Calculated properties

r2SCAN gives Ga4PAs2Sb in I-4 a hole eff. mass (directional harmonic avg.) of 0.131 m0.